DFT results

According to DD-RSH-CAM, a magnesium atom occupying a scandium lattice site (Mg_{Sc}) in Ra2ScSbO6 (space group Fm-3m, #225) (1 in 4) (remark: doubtful: the moment doesn't fit the electron count, so bands are partly filled on this k-mesh) has a calculated largest E_g near the Fermi energy of 5.153 eV, a calculated energy of the lowest unoccupied state relative to the highest occupied state of 0.000 eV, a net magnetic moment of the simulation cell (spin only) of 0.500 μB and a largest local spin magnetic moment μ_spin of 0.082 μB. At the DSH level, Cs2AgVS4 (space group Fddd, #70) shows a calculated largest E_g near the Fermi energy of 3.466 eV and a calculated energy of the lowest unoccupied state relative to the highest occupied state of 3.466 eV. According to HISS, a neutral interstitial oxygen atom (O_{i}) in β-sodium azide (32-atom cell) has a calculated largest E_g near the Fermi energy of 3.449 eV, a calculated energy of the lowest unoccupied state relative to the highest occupied state of 3.449 eV, a net magnetic moment of the simulation cell (spin only) of 2 μB and a largest local spin magnetic moment μ_spin of 0.613 μB. According to rev-vdW-DF2, a neutral Cd vacancy (site 3 of 6) in Mg2Cd6S3Se5 (space group Cm) (32-atom cell) has a calculated largest E_g near the Fermi energy of 1.089 eV and a calculated energy of the lowest unoccupied state relative to the highest occupied state of 0.000 eV. At the r2SCAN level, a neutral fluorine monovacancy (v_{F}) (site 3 of 6) in NiV2F12 (space group P-1, #2) (45-atom cell) shows a calculated largest E_g near the Fermi energy of 1.150 eV and a calculated energy of the lowest unoccupied state relative to the highest occupied state of 0.219 eV. When MgTiO3 (R-3) is measured, the band gap is 3.7 eV (298 K). According to r2SCAN, geikielite (magnesium metatitanate) has a calculated largest E_g near the Fermi energy of 4.061 eV and a calculated energy of the lowest unoccupied state relative to the highest occupied state of 4.061 eV. According to LDA, an iridium atom occupying a nickel lattice site (Ir_{Ni}) in a sheet of nickel disulphide (1 in 8) has a calculated largest E_g near the Fermi energy of 0.583 eV and a calculated energy of the lowest unoccupied state relative to the highest occupied state of 0.000 eV. At the HSE06 level, Cd7HgS7Se (space group R3m, #160) shows a calculated largest E_g near the Fermi energy of 1.093 eV and a calculated energy of the lowest unoccupied state relative to the highest occupied state of 1.093 eV.